Simulation summary

Within r²SCAN+rVV10, a free-standing (101) film of 10 cation layers cut from polar orthorhombic (Pca21) Hf0.5Zr0.5O2 (polar axis c, Hf and Zr in alternate planes, bare) (remark: not checked against measurements) is found to have a cation layer 7 effective coordination number (layers numbered from the +P face) of 6.4, a cation layer 8 effective coordination number (layers numbered from the +P face) of 6.4, a cation layer 9 effective coordination number (layers numbered from the +P face) of 6.1 and a cation layer 10 effective coordination number (layers numbered from the +P face) of 4.8. a free-standing (011) film of 12 cation layers cut from polar orthorhombic (Pca21) HfO2 (polar axis c, with 1 × (OH⁻ added on the positive face and H⁺ added on the negative face) per 37 Å² cell) was studied in r²SCAN+rVV10 (remark: not checked against measurements), where its cation layer 7 effective coordination number (layers numbered from the +P face) equals 6.8, its cation layer 8 effective coordination number (layers numbered from the +P face) equals 6.8, its cation layer 9 effective coordination number (layers numbered from the +P face) equals 6.8, its cation layer 10 effective coordination number (layers numbered from the +P face) equals 6.7, its cation layer 11 effective coordination number (layers numbered from the +P face) equals 6.9 and its cation layer 12 effective coordination number (layers numbered from the +P face) equals 5.3.